- HfO2 (Pca21), F on O's site next to Ti on Hf's site, charge +2, spin 1/2, on the O site with 3 Hf at a mean 2.10 Å, about C1 symmetry, nucleus: O with 3 Hf at 2.01 to 2.20 Å, 4.98 Å from the atom with the most spin: HSE06 (remark: the electron may be partly the host's own) ¹⁷O HFC principal value A$_{ii}$ (lowest in magnitude) -0.12 MHz, ¹⁷O principal hyperfine coupling constant (middle by magnitude) -0.17 MHz, oxygen-17 hyperfine interaction tensor eigenvalue farthest from zero -8.36 MHz, core-polarisation term of the isotropic ¹⁷O HFCC 2.19 MHz